Computed values

HSE06+D3 run on BiSbS3 [C2/m], sheet, 2 layers finished: mean distance to the nearest neighbour = 2.510 Å, height between the outermost atoms = 16.08 Å, mean spacing of the layers = 9.511 Å
TASK run on Ba2CdSb2 [Ibam] finished: theoretical widest gap near the Fermi level = 1.093 eV, theoretical gap between filled and empty levels = 1.093 eV
GGA-PBEsol run on Sr2Ni3 (100) [Immm], 6.3 Å slab finished: surface energy = 0.98 J/m²
GGA-PBEsol run on TiTaAl4 [I-4m2], Ga incorporated on the Al sublattice (next to 8 Al and 4 Ti), site fraction 1/16 finished: substitution energy = -0.12 eV
SOGGA run on YbNi4B [P6/mmm], Pd incorporated on the Ni sublattice (6-fold site), site fraction 1/24 (remark: doubtful: it includes the strain energy of another functional's geometry) finished: substitution energy = -0.43 eV
SG4 run on RbK4CuO2Se [P4/mmm], Cs incorporated on the Rb sublattice, site fraction 1/4 finished: substitution energy = 0.06 eV
PBEsol+DMFT run on NbMo (111) [Fd-3m], 11.1 Å slab finished: largest lasting moment of a d shell in the paramagnet = 0.179 μB, largest instantaneous moment of a d shell = 1.815 μB, mass enhancement of the quasiparticles = 1.118
r²SCAN run on LaSc2Ni [P4/mmm], (110) surface, 9.2 Å film finished: surface energy = 0.96 J/m²
r2SCAN+SOC run on CaAu4Cd2 (100) [I4/mmm], 10.6 Å slab (remark: doubtful: it includes the strain energy of another functional's geometry) finished: surface energy = 1.09 J/m²
HSE12 run on M-type GdTaO4 [C2/c], (010) surface, 5.5 Å film finished: largest spin moment on one atom = 6.920 μB
GGA-PBEsol run on UHg2 (11-20) [P6/mmm], 7.6 Å slab finished: surface energy = 1.10 J/m²
r²SCAN run on TiMo2Al8 [Cm], neutral Mo vacancy (next to 11 Al and 1 Ti), 33-atom supercell finished: density of states within about 0.4 eV of the Fermi level = 0.392 states/eV per atom
SCAN run on KCO2H [Cmcm], (100) surface, 5.8 Å film finished: electron affinity = 2.00 eV
GGA-PBEsol run on scheelite-type barium tungstate, Ni incorporated on the W sublattice, site fraction 1/8 finished: net spin moment of the cell = 4 μB, largest spin moment on one atom = 1.474 μB
GGA-PBEsol run on GaAl2PSb2 (100) [Imm2], 10.5 Å slab finished: ionization potential = 5.04 eV
GGA-PBEsol run on ordered InAs0.2Sb0.8 [Cm], neutral Sb vacancy (site 1 of 4), 30-site supercell, all Δμ = 0 relative to the elemental phases (remark: doubtful) finished: formation energy = 2.14 eV